{"compound": "diamond cubic silicon", "space_group": "Fd3̄m", "system": "substitutional selenium impurity complexed with a substitutional arsenic impurity, charge 0, spin 1/2, about C3v symmetry, nucleus: As with 3 Si at 2.38 Å, part of the defect, 4.05 Å from the atom with the most spin", "method": "HSE06", "remark": "probably depends on the cell's size; rough, as it's sensitive to the k-mesh; the isotropic part lacks core polarization; in a test radical the isotropic part was over 25% off the all-electron value", "smallest-magnitude principal value of the ⁷⁵As hyperfine tensor [MHz]": 69.0, "⁷⁵As hyperfine principal component A2 (ordered by magnitude) [MHz]": 69.0, "⁷⁵As hyperfine principal component Azz (largest in magnitude) [MHz]": 70.8}
{"compound": "zinc-blende gallium arsenide", "system": "sulfur substitutional on arsenic complexed with an oxygen substitutional on arsenic, charge +1, spin 1/2, about Cs symmetry, nucleus: As with 4 Ga at 2.43 to 2.46 Å, 6.19 Å from the atom with the most spin", "method": "HSE06", "remark": "this charge is never the stable one; the isotropic part lacks core polarization; in a test radical the isotropic part was over 25% off the all-electron value", "smallest-magnitude principal value of the ⁷⁵As hyperfine tensor [MHz]": 11.7, "⁷⁵As hyperfine principal component A2 (ordered by magnitude) [MHz]": 12.2, "⁷⁵As hyperfine principal component Azz (largest in magnitude) [MHz]": 25.2}